Calculated properties

r²SCAN run on interface-adjacent H interstitial in the Al2SiO5/GaN(0001) heterostructure, 5.1 Å into the GaN from interface 2, the N face, (000-1), of GaN against Al2SiO5, bonded to 1 N at charge +1, bonded to 3 Ga at charge -1 (remark: one site in one model; shallow levels aren't counted) finished: charge state with the lowest formation energy at every Fermi level in the GaN gap = 1 e
HISS run on S-on-N substitution close to the Al2O3/GaN(0001) heterointerface, 4.1 Å into the GaN from interface 1, the Ga face, (0001), of GaN against Al2O3 (remark: one site in one model; shallow levels aren't counted) finished: charge state with the lowest formation energy at every Fermi level in the GaN gap = 1 e